Li2SrTa2O7 (I4/mmm, tetragonal) was studied in r2SCAN meta-GGA, where its average Bader volume of Li equals 3.2 Å3, its average Bader volume of Sr equals 15.5 Å3, its average Bader volume of Ta equals 8.9 Å3 and its average Bader volume of O equals 14.6 Å3.

CsB3H8 (Cmcm) was studied in r2SCAN meta-GGA, where its average Bader volume of Cs equals 37.2 Å3, its average Bader volume of B equals 4.6 Å3 and its average Bader volume of H equals 10.9 Å3.

Within r²SCAN+rVV10, C12H9MnO3S (P2_1/m, monoclinic) is found to have an average Bader volume of Mn of 9.2 Å3, an average Bader volume of H of 6.5 Å3, an average Bader volume of C of 10.2 Å3, an average Bader volume of O of 19.4 Å3 and an average Bader volume of S of 24.8 Å3.

BaMg5Ge2 (Immm, orthorhombic) was studied in r2SCAN meta-GGA, where its average Bader volume of Ba equals 30.1 Å3, its average Bader volume of Mg equals 11.8 Å3 and its average Bader volume of Ge equals 49.0 Å3.

Mg2Pd5SnSi2 (P4/mbm) was studied in r2SCAN meta-GGA, where its average Bader volume of Mg equals 6.2 Å3, its average Bader volume of Pd equals 21.0 Å3, its average Bader volume of Sn equals 18.9 Å3 and its average Bader volume of Si equals 13.4 Å3.

C13H14O3S (P-1) was studied in r²SCAN+rVV10, where its average Bader volume of C equals 9.4 Å3, its average Bader volume of H equals 6.1 Å3, its average Bader volume of O equals 16.2 Å3 and its average Bader volume of S equals 26.4 Å3.

Ti6AgSb2 (P-62m, hexagonal) was studied in r2SCAN meta-GGA, where its average Bader volume of Ti equals 13.3 Å3, its average Bader volume of Ag equals 26.0 Å3 and its average Bader volume of Sb equals 29.9 Å3.

Within r2SCAN meta-GGA, Li3Ce2NpS6 (C2/m, monoclinic) is found to have an average Bader volume of Li of 4.1 Å3, an average Bader volume of Ce of 20.0 Å3, an average Bader volume of Np of 20.6 Å3 and an average Bader volume of S of 32.4 Å3.

NaTlCd2Cl6 (C2/c, monoclinic) was studied in r²SCAN+rVV10, where its average Bader volume of Na equals 9.5 Å3, its average Bader volume of Tl equals 29.2 Å3, its average Bader volume of Cd equals 18.3 Å3 and its average Bader volume of Cl equals 32.4 Å3.

La4MgFe (Immm, orthorhombic) was studied in r2SCAN meta-GGA, where its average Bader volume of La equals 32.7 Å3, its average Bader volume of Mg equals 35.3 Å3 and its average Bader volume of Fe equals 22.6 Å3.

Within r2SCAN meta-GGA, Ti2CoGa2 (I4_1/amd, tetragonal) is found to have an average Bader volume of Ti of 11.1 Å3, an average Bader volume of Co of 16.1 Å3 and an average Bader volume of Ga of 18.5 Å3.

KTlAgCl6 (C2, monoclinic) was studied in r²SCAN+rVV10, where its average Bader volume of K equals 21.6 Å3, its average Bader volume of Tl equals 17.9 Å3, its average Bader volume of Ag equals 16.9 Å3 and its average Bader volume of Cl equals 32.7 Å3.

Ti3InO (Pm-3m) was studied in r2SCAN meta-GGA, where its average Bader volume of Ti equals 12.2 Å3, its average Bader volume of In equals 27.3 Å3 and its average Bader volume of O equals 10.1 Å3.

Within r2SCAN meta-GGA, NaPdTeO6 (P-31c) is found to have an average Bader volume of Na of 8.4 Å3, an average Bader volume of Pd of 10.7 Å3, an average Bader volume of Te of 8.8 Å3 and an average Bader volume of O of 14.8 Å3.

CaPdP2O7 (Imma) was studied in r2SCAN meta-GGA, where its average Bader volume of Ca equals 12.5 Å3, its average Bader volume of Pd equals 15.6 Å3, its average Bader volume of P equals 2.8 Å3 and its average Bader volume of O equals 14.9 Å3.

Within r²SCAN+rVV10, C11H6AgNO4 (P-1, triclinic) is found to have an average Bader volume of Ag of 19.1 Å3, an average Bader volume of C of 8.5 Å3, an average Bader volume of O of 16.0 Å3, an average Bader volume of N of 13.2 Å3 and an average Bader volume of H of 5.4 Å3.

Within r²SCAN+rVV10, C8H8Cl2Pt (P2_1/c, monoclinic) is found to have an average Bader volume of Pt of 18.4 Å3, an average Bader volume of C of 9.9 Å3, an average Bader volume of H of 5.9 Å3 and an average Bader volume of Cl of 30.8 Å3.

Within r2SCAN meta-GGA, Y2Fe2Ir3B4 (Fmmm, orthorhombic) is found to have an average Bader volume of Y of 14.6 Å3, an average Bader volume of Fe of 12.2 Å3, an average Bader volume of Ir of 19.9 Å3 and an average Bader volume of B of 8.7 Å3.

Within r2SCAN meta-GGA, Mn2RuPt9 (P4/mmm, tetragonal) is found to have an average Bader volume of Mn of 9.6 Å3, an average Bader volume of Ru of 13.2 Å3 and an average Bader volume of Pt of 16.5 Å3.

K2MnH5 (P4/mmm, tetragonal) was studied in r2SCAN meta-GGA, where its average Bader volume of K equals 21.7 Å3, its average Bader volume of Mn equals 11.8 Å3 and its average Bader volume of H equals 12.6 Å3.

Ca3Ir3Zn (Cmcm, orthorhombic) was studied in r2SCAN meta-GGA, where its average Bader volume of Ca equals 14.1 Å3, its average Bader volume of Ir equals 30.0 Å3 and its average Bader volume of Zn equals 17.8 Å3.

Within r2SCAN meta-GGA, La7Ni2Ag (P4/mbm) is found to have an average Bader volume of La of 30.0 Å3, an average Bader volume of Ni of 25.5 Å3 and an average Bader volume of Ag of 35.2 Å3.

Within r2SCAN meta-GGA, TaRhPt2 (I4/mmm) is found to have an average Bader volume of Ta of 11.9 Å3, an average Bader volume of Rh of 14.8 Å3 and an average Bader volume of Pt of 17.0 Å3.

monazite-type calcium sulfate (P2_1/c, monoclinic) was studied in r2SCAN meta-GGA, where its average Bader volume of Ca equals 11.8 Å3, its average Bader volume of S equals 3.4 Å3 and its average Bader volume of O equals 14.0 Å3.

ZrRuPtZn (F-43m, cubic) was studied in r2SCAN meta-GGA, where its average Bader volume of Zr equals 11.9 Å3, its average Bader volume of Ru equals 18.2 Å3, its average Bader volume of Pt equals 21.1 Å3 and its average Bader volume of Zn equals 11.7 Å3.

Within r2SCAN meta-GGA, Sr2CuAuAl4 (Amm2, orthorhombic) is found to have an average Bader volume of Sr of 20.6 Å3, an average Bader volume of Cu of 27.2 Å3, an average Bader volume of Au of 37.4 Å3 and an average Bader volume of Al of 18.4 Å3.

silver fluorosulfate (AgSO3F) (P2_1, monoclinic) was studied in r2SCAN meta-GGA, where its average Bader volume of Ag equals 19.9 Å3, its average Bader volume of S equals 3.7 Å3, its average Bader volume of O equals 15.2 Å3 and its average Bader volume of F equals 14.2 Å3.

KGa2PaBr8 (P2/m) was studied in r²SCAN+rVV10, where its average Bader volume of K equals 21.8 Å3, its average Bader volume of Ga equals 25.6 Å3, its average Bader volume of Pa equals 19.1 Å3 and its average Bader volume of Br equals 41.7 Å3.

Within r2SCAN meta-GGA, Y3RuPt2In2Sn (Amm2, orthorhombic) is found to have an average Bader volume of Y of 15.2 Å3, an average Bader volume of Ru of 22.6 Å3, an average Bader volume of Pt of 28.6 Å3, an average Bader volume of In of 22.1 Å3 and an average Bader volume of Sn of 23.3 Å3.

Within r²SCAN+rVV10, potassium tetrachloropalladate (K2PdCl4) (P4/mmm, tetragonal) is found to have an average Bader volume of K of 20.2 Å3, an average Bader volume of Pd of 21.0 Å3 and an average Bader volume of Cl of 30.6 Å3.

PH2F3 (Cmc21) was studied in r²SCAN+rVV10, where its average Bader volume of P equals 4.1 Å3, its average Bader volume of H equals 8.2 Å3 and its average Bader volume of F equals 14.8 Å3.

MgNi3Ga2 (P6/mmm, hexagonal) was studied in r2SCAN meta-GGA, where its average Bader volume of Mg equals 7.0 Å3, its average Bader volume of Ni equals 16.0 Å3 and its average Bader volume of Ga equals 15.3 Å3.